Computed values

Calculations on orthorhombic Mg2GeTe4 (Pnma, No. 62) (temperature: 900, bands: hse06, carriers: holes, doping: 19) with AMSET without the carriers' screening of phonons (r²SCAN's bands fitted to HSE06's, with spin-orbit coupling) yield a μh (AMSET, 900 K) of 6 cm²/(V s), an AMSET hole mobility along the second-best axis at 900 K of 5 cm²/(V s), a ratio of POP to total scattering rate for holes in the pristine crystal at T = 900 K of 95 %, a polar optical phonon scattering rate of holes in the pure crystal at 900 K of 248.4 per ps, a μh (p = 10¹⁹ cm⁻³, 900 K, AMSET) of 5 cm²/(V s) and an AMSET electrical conductivity at 900 K for a hole concentration of 10¹⁹ cm⁻³ of 8 S/cm.
With AMSET without the carriers' screening of phonons (r²SCAN's bands fitted to HSE06's, with spin-orbit coupling), we obtain for tetragonal Ba4In2Te2Se5 (P4/mbm, No. 127) a μh (AMSET, 900 K) of 1 cm²/(V s), a maximum p-type power factor at 900 K from AMSET of 2.4 μW/(cm K²), a Seebeck coefficient calculated with AMSET at 900 K and a hole concentration of 10¹⁹ cm⁻³ of 498 μV/K, a maximum p-type thermoelectric figure of merit at 900 K (assumed κL) of 0.20, an AMSET hole mobility along the second-best axis at 900 K of 2 cm²/(V s) and a polar optical phonon scattering rate of holes in the pure crystal at 900 K of 731.4 per ps.
With AMSET without the carriers' screening of phonons (r²SCAN's bands fitted to HSE06's, with spin-orbit coupling), we obtain for trigonal Mg3Sb2 (P-3m1, No. 164) (temperature: 900, bands: hse06, carriers: holes, doping: 19) a μh (AMSET, 900 K) of 18 cm²/(V s), an AMSET hole mobility along the second-best axis at 900 K of 8 cm²/(V s), a ratio of POP to total scattering rate for holes in the pristine crystal at T = 900 K of 95 %, a polar optical phonon scattering rate of holes in the pure crystal at 900 K of 225.8 per ps, a μh (p = 10¹⁹ cm⁻³, 900 K, AMSET) of 17 cm²/(V s) and an AMSET electrical conductivity at 900 K for a hole concentration of 10¹⁹ cm⁻³ of 34 S/cm.
Calculations on orthorhombic ZrIBr (Pnnm, No. 58) (temperature: 900, bands: hse06, carriers: holes, doping: 19) with AMSET without the carriers' screening of phonons (r²SCAN's bands fitted to HSE06's, with spin-orbit coupling) yield a μh (AMSET, 900 K) of 221 cm²/(V s), an AMSET hole mobility along the second-best axis at 900 K of 322 cm²/(V s), a ratio of POP to total scattering rate for holes in the pristine crystal at T = 900 K of 73 %, a polar optical phonon scattering rate of holes in the pure crystal at 900 K of 8.5 per ps, a μh (p = 10¹⁹ cm⁻³, 900 K, AMSET) of 80 cm²/(V s) and an AMSET electrical conductivity at 900 K for a hole concentration of 10¹⁹ cm⁻³ of 129 S/cm.
Calculations on rhombohedral Ca7Sn2Bi2 (R-3m, No. 166) (temperature: 900, bands: hse06, carriers: holes, doping: 19) with AMSET without the carriers' screening of phonons (r²SCAN's bands fitted to HSE06's, with spin-orbit coupling) yield a μh (AMSET, 900 K) of 2 cm²/(V s), an AMSET hole mobility along the second-best axis at 900 K of 2 cm²/(V s), a ratio of POP to total scattering rate for holes in the pristine crystal at T = 900 K of 87 %, a polar optical phonon scattering rate of holes in the pure crystal at 900 K of 358.3 per ps, a μh (p = 10¹⁹ cm⁻³, 900 K, AMSET) of 2 cm²/(V s) and an AMSET electrical conductivity at 900 K for a hole concentration of 10¹⁹ cm⁻³ of 3 S/cm.
With AMSET without the carriers' screening of phonons (r²SCAN's bands fitted to HSE06's, with spin-orbit coupling), we obtain for orthorhombic BaThTe3 (Pnma, No. 62) (temperature: 900, bands: hse06, carriers: holes, doping: 19) a μh (AMSET, 900 K) of 2 cm²/(V s), an AMSET hole mobility along the second-best axis at 900 K of 3 cm²/(V s), a ratio of POP to total scattering rate for holes in the pristine crystal at T = 900 K of 97 %, a polar optical phonon scattering rate of holes in the pure crystal at 900 K of 629.5 per ps, a μh (p = 10¹⁹ cm⁻³, 900 K, AMSET) of 2 cm²/(V s) and an AMSET electrical conductivity at 900 K for a hole concentration of 10¹⁹ cm⁻³ of 4 S/cm.
Calculations on monoclinic BaBiO3 (C2/m, No. 12) (temperature: 900, bands: hse06, carriers: holes, doping: 19) with AMSET without the carriers' screening of phonons (r²SCAN's bands fitted to HSE06's, with spin-orbit coupling) yield a μh (AMSET, 900 K) of 7 cm²/(V s), an AMSET hole mobility along the second-best axis at 900 K of 8 cm²/(V s), a ratio of POP to total scattering rate for holes in the pristine crystal at T = 900 K of 89 %, a polar optical phonon scattering rate of holes in the pure crystal at 900 K of 387.3 per ps, a μh (p = 10¹⁹ cm⁻³, 900 K, AMSET) of 7 cm²/(V s) and an AMSET electrical conductivity at 900 K for a hole concentration of 10¹⁹ cm⁻³ of 14 S/cm.
Calculations on monoclinic Ge2As3P (Cm, No. 8) (temperature: 900, bands: hse06, carriers: holes, doping: 19) with AMSET without the carriers' screening of phonons (r²SCAN's bands fitted to HSE06's, with spin-orbit coupling) yield a μh (AMSET, 900 K) of 90 cm²/(V s), an AMSET hole mobility along the second-best axis at 900 K of 86 cm²/(V s), a ratio of POP to total scattering rate for holes in the pristine crystal at T = 900 K of 76 %, a polar optical phonon scattering rate of holes in the pure crystal at 900 K of 22.2 per ps, a μh (p = 10¹⁹ cm⁻³, 900 K, AMSET) of 57 cm²/(V s) and an AMSET electrical conductivity at 900 K for a hole concentration of 10¹⁹ cm⁻³ of 91 S/cm.
Calculations on monoclinic SrGa2P2 (P2/m, No. 10) (temperature: 900, bands: hse06, carriers: holes, doping: 19) with AMSET without the carriers' screening of phonons (r²SCAN's bands fitted to HSE06's, with spin-orbit coupling) yield a μh (AMSET, 900 K) of 21 cm²/(V s), an AMSET hole mobility along the second-best axis at 900 K of 17 cm²/(V s), a ratio of POP to total scattering rate for holes in the pristine crystal at T = 900 K of 96 %, a polar optical phonon scattering rate of holes in the pure crystal at 900 K of 155.0 per ps, a μh (p = 10¹⁹ cm⁻³, 900 K, AMSET) of 19 cm²/(V s) and an AMSET electrical conductivity at 900 K for a hole concentration of 10¹⁹ cm⁻³ of 30 S/cm.
Calculations on orthorhombic YGeTe3 (Cmc21, No. 36) (temperature: 900, bands: hse06, carriers: holes, doping: 19) with AMSET without the carriers' screening of phonons (r²SCAN's bands fitted to HSE06's, with spin-orbit coupling) yield a μh (AMSET, 900 K) of 18 cm²/(V s), an AMSET hole mobility along the second-best axis at 900 K of 22 cm²/(V s), a ratio of POP to total scattering rate for holes in the pristine crystal at T = 900 K of 93 %, a polar optical phonon scattering rate of holes in the pure crystal at 900 K of 141.4 per ps, a μh (p = 10¹⁹ cm⁻³, 900 K, AMSET) of 15 cm²/(V s) and an AMSET electrical conductivity at 900 K for a hole concentration of 10¹⁹ cm⁻³ of 24 S/cm.
With AMSET without the carriers' screening of phonons (r²SCAN's bands fitted to HSE06's, with spin-orbit coupling), we obtain for tetragonal InRh3S6 (I41/amd, No. 141) (temperature: 900, bands: hse06, carriers: holes, doping: 19) a μh (AMSET, 900 K) of 4 cm²/(V s), an AMSET hole mobility along the second-best axis at 900 K of 4 cm²/(V s), a ratio of POP to total scattering rate for holes in the pristine crystal at T = 900 K of 94 %, a polar optical phonon scattering rate of holes in the pure crystal at 900 K of 82.0 per ps, a μh (p = 10¹⁹ cm⁻³, 900 K, AMSET) of 3 cm²/(V s) and an AMSET electrical conductivity at 900 K for a hole concentration of 10¹⁹ cm⁻³ of 4 S/cm.
Calculations on orthorhombic CdZnAs4 (F222, No. 22) (temperature: 900, bands: hse06, carriers: holes, doping: 19) with AMSET without the carriers' screening of phonons (r²SCAN's bands fitted to HSE06's, with spin-orbit coupling) yield a μh (AMSET, 900 K) of 19 cm²/(V s), an AMSET hole mobility along the second-best axis at 900 K of 19 cm²/(V s), a ratio of POP to total scattering rate for holes in the pristine crystal at T = 900 K of 95 %, a polar optical phonon scattering rate of holes in the pure crystal at 900 K of 124.9 per ps, a μh (p = 10¹⁹ cm⁻³, 900 K, AMSET) of 17 cm²/(V s) and an AMSET electrical conductivity at 900 K for a hole concentration of 10¹⁹ cm⁻³ of 28 S/cm.
With AMSET without the carriers' screening of phonons (r²SCAN's bands fitted to HSE06's, with spin-orbit coupling), we obtain for rhombohedral YAgTe2 (R3m, No. 160) (temperature: 900, bands: hse06, carriers: holes, doping: 19) a μh (AMSET, 900 K) of 22 cm²/(V s), an AMSET hole mobility along the second-best axis at 900 K of 27 cm²/(V s), a ratio of POP to total scattering rate for holes in the pristine crystal at T = 900 K of 97 %, a polar optical phonon scattering rate of holes in the pure crystal at 900 K of 178.0 per ps, a μh (p = 10¹⁹ cm⁻³, 900 K, AMSET) of 20 cm²/(V s) and an AMSET electrical conductivity at 900 K for a hole concentration of 10¹⁹ cm⁻³ of 32 S/cm.
With AMSET without the carriers' screening of phonons (r²SCAN's bands fitted to HSE06's, with spin-orbit coupling), we obtain for NaBiTeSe (F-43m) a μh (AMSET, 900 K) of 1 cm²/(V s), a maximum p-type power factor at 900 K from AMSET of 7.8 μW/(cm K²), a Seebeck coefficient calculated with AMSET at 900 K and a hole concentration of 10¹⁹ cm⁻³ of 596 μV/K, a maximum p-type thermoelectric figure of merit at 900 K (assumed κL) of 0.57, an AMSET hole mobility along the second-best axis at 900 K of 1 cm²/(V s) and a polar optical phonon scattering rate of holes in the pure crystal at 900 K of 682.6 per ps.
Calculations on cubic Si19C4 (P-43n, No. 218) (temperature: 900, bands: hse06, carriers: holes, doping: 19) with AMSET without the carriers' screening of phonons (r²SCAN's bands fitted to HSE06's, with spin-orbit coupling) yield a μh (AMSET, 900 K) of 106 cm²/(V s), an AMSET hole mobility along the second-best axis at 900 K of 106 cm²/(V s), a ratio of POP to total scattering rate for holes in the pristine crystal at T = 900 K of 83 %, a polar optical phonon scattering rate of holes in the pure crystal at 900 K of 15.6 per ps, a μh (p = 10¹⁹ cm⁻³, 900 K, AMSET) of 49 cm²/(V s) and an AMSET electrical conductivity at 900 K for a hole concentration of 10¹⁹ cm⁻³ of 79 S/cm.
With AMSET without the carriers' screening of phonons (r²SCAN's bands fitted to HSE06's, with spin-orbit coupling), we obtain for orthorhombic Y3AlTe4Se2 (Cmc21, No. 36) (temperature: 900, bands: hse06, carriers: holes, doping: 19) a μh (AMSET, 900 K) of 14 cm²/(V s), an AMSET hole mobility along the second-best axis at 900 K of 7 cm²/(V s), a ratio of POP to total scattering rate for holes in the pristine crystal at T = 900 K of 91 %, a polar optical phonon scattering rate of holes in the pure crystal at 900 K of 232.7 per ps, a μh (p = 10¹⁹ cm⁻³, 900 K, AMSET) of 13 cm²/(V s) and an AMSET electrical conductivity at 900 K for a hole concentration of 10¹⁹ cm⁻³ of 20 S/cm.
Calculations on tetragonal Ag2ZnSiTe4 (I-4, No. 82) (temperature: 900, bands: hse06, carriers: holes, doping: 19) with AMSET without the carriers' screening of phonons (r²SCAN's bands fitted to HSE06's, with spin-orbit coupling) yield a μh (AMSET, 900 K) of 31 cm²/(V s), an AMSET hole mobility along the second-best axis at 900 K of 30 cm²/(V s), a ratio of POP to total scattering rate for holes in the pristine crystal at T = 900 K of 87 %, a polar optical phonon scattering rate of holes in the pure crystal at 900 K of 86.7 per ps, a μh (p = 10¹⁹ cm⁻³, 900 K, AMSET) of 25 cm²/(V s) and an AMSET electrical conductivity at 900 K for a hole concentration of 10¹⁹ cm⁻³ of 40 S/cm.